r2SCAN ΔSCF run on h-BN, B_N–Mg_B center, at the measured lattice, charge -1, atom: B with 3 B at 1.62 to 1.87 Å, part of the defect (remark: such values missed their lab check, which had only other elements) finished: B 1s core-level binding energy shift from the defect-free crystal = -3.69 eV, initial-state component of the boron 1s XPS chemical shift, referenced to the defect-free host = -2.72 eV, final-state contribution to the B 1s core-level shift relative to the perfect crystal = -0.97 eV
HSE06 ΔSCF on r2SCAN geometries run on MgO (Fm-3m), B on Mg's site next to Ga on Mg's site, charge 0, atom: B with 2 O at 1.38 Å and 1 Ga at 1.91 Å, part of the defect (remark: such values missed their lab check, which had only other elements) finished: B 1s XPS chemical shift vs. B on the Mg site (q = +1) = -2.85 eV